{"formula": "reaction MoClBr4(g) → MoClBr3(g) + Br(g)", "xc": "ωB97M-V//ωB97X-D3(BJ)", "remark": "not checked against measurements", "bond dissociation energy at 0 K [eV]": 0.97}
{"formula": "the Lu adatom on Al-terminated L12 Al3Lu(110)", "case": "ideal cut, lowest-energy termination", "xc": "DFT-r2SCAN", "remark": "this method missed its lab check on pure metals' adatoms; its lowest form is Lu on Al's site plus Al adatom; a lower path may exist; uses lower magnetic states in which it wasn't relaxed; this ideal face wouldn't be stable in equilibrium", "migration barrier (along [001]) [eV]": 1.07, "activation energy of diffusion, formation plus migration (along [001], stoichiometric crystal at 300 °C) [eV]": 1.90, "saddle-point energy relative to the unreconstructed defect (along [001]) [eV]": 0.98}
{"formula": "non-crystalline In–Ga–Zn oxide with [In]:[Ga]:[Zn] = 3:1:1", "case": "In atom (bonded to 4 O and 1 H; to 5 O without the defect; 1.99 Å from the defect) at interstitial H (charge -1; as H on metal; nearest metals In at 1.9 Å, In at 2.0 Å, In at 2.7 Å, Zn at 2.9 Å and In at 3.2 Å)", "xc": "DFT-r2SCAN", "remark": "not checked against measurements; a learned potential made the glass; usually not the lowest form at this charge; includes a lasting rearrangement of the glass; without the cell's charged background, about 0.2 eV higher per unit of positive charge; with the core hole its sign may differ", "initial-state In 1s binding-energy shift (relative to its element's mean in the defect-free film) [eV]": 0.00, "initial-state In 1s binding-energy shift (relative to the same atom without the defect) [eV]": -0.12}
{"formula": "Ni(CO)4* on Al/Ni-terminated NiAl(110) precovered with 6.4 CO/nm²", "case": "supercell area of 0.94 nm²", "xc": "r2SCAN+rVV10//rev-vdW-DF2", "remark": "the same calculation in rev-vdW-DF2 missed its lab check on clean surfaces; it binds differently on the clean surface", "change in adsorption energy from the clean surface (positive if weaker) [eV]": 0.37}
{"formula": "wurtzite AlN containing 4.17 at.% boron relative to total cations", "case": "(0001) film, ε_xx = ε_yy = -2%, single SQS cell (Al46B2N48), lowest unconstrained switching pathway found, 48 f.u. switched", "xc": "DFT-PBEsol", "remark": "not checked against measurements", "switching barrier [meV per formula unit]": 92.8}
{"formula": "hydrogenated amorphous silicon carbonitride (a-SiCN:H, 39 at.% H, Si36N22C28H54 cell)", "case": "reaction Si-H + CH3OH → Si-OCH3 + H2 of one molecule with one Si-H bond, at one 1.49 Å bond picked for a low product, with the attacked Si bonded to 1 H, 1 N and 2 C, and the leaving H to 1 Si", "xc": "PBE0-D3(BJ) on r2SCAN+rVV10 geometries", "remark": "not checked against measurements; the glass is a bond-switching model", "energy of the molecule beside the bond before it reacts (relative to the free gas and the empty glass) [eV]": -0.55}
{"formula": "Ge–O bond cleavage in GeF3-OGe(OH)3 (a cluster model of GeO2) by HCl in aqueous solution", "case": "associative mechanism, 3 additional explicit waters, preformed etchant complex at 1 mol/L", "xc": "ωB97M-V/SMD//B3LYP-D4", "remark": "this method missed its lab check", "Gibbs energy of the reactant complex relative to the separated reactants (25 °C) [kJ/mol]": 8.1, "Gibbs energy of the first intermediate relative to the separated reactants (adduct, 25 °C) [kJ/mol]": -10.0, "Gibbs energy of the second transition state relative to the separated reactants (Ge-Cl forms, 25 °C) [kJ/mol]": -3.7, "Gibbs energy of the second intermediate relative to the separated reactants (adduct, 25 °C) [kJ/mol]": -36.8, "Gibbs energy of the third intermediate relative to the separated reactants (adduct, 25 °C) [kJ/mol]": -43.8, "Gibbs energy of the fourth transition state relative to the separated reactants (H transfer, 25 °C) [kJ/mol]": -27.5}
{"formula": "Mo(110), with half a layer of O in threefold hollows (2×1)", "case": "C atom (bonded to 3 H and C; one of 2 alike) of intact adsorbed AlMe2(OiPr), coverage 0.89 per nm²", "xc": "PBEsol ΔSCF on r2SCAN+rVV10 geometries", "remark": "its lab check passed, but had no case like this; at best metastable, as a reacted form is lower", "core-level C 1s binding energy (from the Fermi level, calibrated to one measured line) [eV]": 284.44}
{"formula": "InGaZnO4 in the amorphous phase", "case": "O atom (bonded to 1 In and 2 Ga; 3.22 Å from the defect) at an O vacancy (charge 0; the missing O was bonded to 2 In and 1 Ga; nearest metals In at 1.9 Å, In at 1.9 Å, Ga at 3.0 Å, In at 3.1 Å and Ga at 3.5 Å)", "xc": "DFT-r2SCAN", "remark": "such values missed their lab check; a learned potential made the glass", "quadrupole coupling C_Q of ¹⁷O [MHz]": 5.70, "field-gradient asymmetry η": 0.22}
{"formula": "non-crystalline In–Ga–Zn oxide with [In]:[Ga]:[Zn] = 1:3:6", "case": "O atom (bonded to 1 In, 1 Ga and 1 Zn; 3.31 Å from the defect) at an O vacancy (charge 0; the missing O was bonded to 1 Ga and 3 Zn; nearest metals Ga at 1.6 Å, Zn at 1.6 Å, Zn at 1.9 Å, Zn at 2.5 Å and Zn at 3.3 Å)", "xc": "DFT-r2SCAN", "remark": "not checked against measurements; a learned potential made the glass; with the core hole its sign may differ", "initial-state O 1s binding-energy shift (relative to its element's mean in the defect-free film) [eV]": -0.41, "initial-state O 1s binding-energy shift (relative to the same atom without the defect) [eV]": 0.04}
{"formula": "bare (111) face of copper", "case": "tricarbonyl(cycloheptatriene)molybdenum adsorbed, surface cell area 0.88 nm²", "xc": "transition-state theory on rev-vdW-DF2//r2SCAN+rVV10", "remark": "this method missed its lab check on desorption; the adsorbed molecule has a nearly broken bond", "Arrhenius activation energy of molecular desorption (250 °C) [eV]": 0.80, "log10 of the rate constant of molecular desorption in s⁻¹ (150 °C)": 8.8, "log10 of the rate constant of molecular desorption in s⁻¹ (250 °C)": 10.7, "log10 of the rate constant of molecular desorption in s⁻¹ (350 °C)": 11.9, "log10 of the rate constant of molecular desorption in s⁻¹ (450 °C)": 12.8}
{"formula": "anatase TiO2 with 1 Si for Ti in 8 formula units", "case": "(001) film at 0% biaxial strain, space group P-42m", "xc": "r2SCAN+rVV10", "remark": "not checked against measurements", "effective coordination number of Si": 6, "largest displacement of Si from its ideal site [Å]": 0.00, "largest displacement of O from its ideal site [Å]": 0.19}
{"formula": "bare (110) face of tungsten", "case": "reaction Ru(tmm)(CO)3 → C7H5O3Ru* + H* (by C-H scission; Ru(tmm)(CO)3 = tricarbonyl(trimethylenemethane)ruthenium) at a full inhibitor layer of 3-hexyne (bound by hexyne → C6H9* + ½ H2; 3.4 per nm²), surface cell area 1.48 nm²", "xc": "r2SCAN+rVV10", "Bader charge of the reacting C atom at the transition state [e]": -0.55, "Bader charge of the reacting H atom at the transition state [e]": -0.14}
{"formula": "VN", "sg": "P-6m2", "case": "vacancy-mediated Cu diffusion, substitutional on the N site, paired with V_N", "xc": "optB86b-vdW on r2SCAN geometries", "remark": "not checked against measurements", "solute-vacancy binding energy (positive if they attract) [eV]": 0.45}
{"formula": "substitutional Ni atom in the top layer of Pd(111)", "xc": "r2SCAN+rVV10 on rescaled rev-vdW-DF2 geometries", "remark": "the same calculation in rev-vdW-DF2 missed its lab check on pure metals; magnetic, but relaxed without spin; reference state: magnetic, but relaxed without spin", "segregation energy (from the like site 4.5 Å deep, negative if this site is favored) [eV]": 0.23}
{"formula": "polar orthorhombic (Pca21) HfO2 with La on 12.5% of the cation sites and Nb on 12.5% of the cation sites", "case": "stress-free, one quasi-random Hf24La4Nb4O64 cell, uniform polarization reversal with oxygen crossing the cation planes, through Pbcm", "xc": "DFT-PBEsol", "remark": "not checked against measurements", "switching barrier [meV per formula unit]": 121.6, "energy of the reversed state relative to the start, with the dopants left in place [meV per formula unit]": 3.7, "spontaneous polarization (half the charge switched along c) [μC/cm²]": 69.8}
{"formula": "Ru", "sg": "Fm-3m", "case": "W on Ru's site at the intrinsic stacking fault on (111)", "xc": "RPBE on rescaled r2SCAN geometries (VASP)", "remark": "not checked against measurements", "segregation energy (on the site nearest the fault plane, negative if bound) [eV]": 0.032, "segregation energy (on the lowest site near the fault, negative if bound) [eV]": -0.011}
{"formula": "the gas-phase dissociative electron attachment e⁻ + CoF2Cl → CoF2 + Cl⁻", "xc": "PBE0-D3(BJ)//ωB97X-D3(BJ)", "remark": "not checked against measurements", "thermochemical threshold energy at 0 K [eV]": -1.45}
{"formula": "(100) 180° domain wall in tetragonal PbTi0.583Zr0.417O3", "case": "one randomly generated configuration with 180 sites", "xc": "PBEsol on r2SCAN+rVV10 geometries", "remark": "not checked against measurements; the path didn't fully converge", "mean barrier for the wall to move one step, held flat [mJ/m²]": 43}
{"formula": "Y3Ru", "sg": "Pnma", "case": "r2SCAN structure, axes c < a < b", "xc": "r2SCAN+SOC + Boltzmann transport with a constant mean free path", "remark": "not checked against measurements", "transverse orbital magnetoresistance Δρ/ρ (averaged over three axes, with field times mean free path at 100 T nm) [%]": 5.3, "transverse orbital magnetoresistance Δρ/ρ (averaged over three axes, with field times mean free path at 1000 T nm) [%]": 110, "longitudinal orbital magnetoresistance Δρ/ρ (averaged over three axes, with field times mean free path at 100 T nm) [%]": 2.5, "longitudinal orbital magnetoresistance Δρ/ρ (averaged over three axes, with field times mean free path at 1000 T nm) [%]": 38}
{"formula": "RuAl", "sg": "Pm-3m", "case": "free-standing 1.9 nm thick (110) film, 9 atomic layers, with 7.9 H atoms/nm² adsorbed in an ordered layer on the top face", "xc": "DFT-r2SCAN", "remark": "not checked against measurements; for the clean film: magnetic here, unlike the bulk, perhaps spuriously", "adsorption energy per H atom (against ½ H2, negative if bound, without zero-point energy) [eV]": -0.78}
{"formula": "the gas-phase reaction ZnMeEt → ZnHMe + C2H4", "xc": "PBE0-D3(BJ)", "remark": "not checked against measurements", "activation enthalpy at 298 K (one step) [kJ/mol]": 189.0, "activation entropy at 298 K and 1 bar (one step) [J/(mol K)]": -7}
{"formula": "short-circuited Ir/o-HfO2/Ir heterostructure (polar Pca2_1 phase, all layers (111)-oriented)", "case": "t_FE = 6 cation layers, Ir (fcc) strained to the FE, abrupt interfaces, single domain, P referenced to Fm-3m fluorite", "xc": "r2SCAN+rVV10", "remark": "not checked against measurements", "out-of-plane electric field in the film (negative if it opposes the polarization) [MV/cm]": 0.9}
{"formula": "gaseous Ge(triaz)2", "case": "triaz: 1,3-diisopropyltriazenido", "xc": "PBE0-D3(BJ)", "dipole moment [D]": 0.34, "HOMO energy [eV]": -5.92, "theoretical HOMO-LUMO gap [eV]": 5.24, "zero-point energy [kJ/mol]": 1075.7, "standard entropy at 298 K [J/(mol K)]": 682, "harmonic wavenumber of the strongest infrared band [cm-1]": 3132}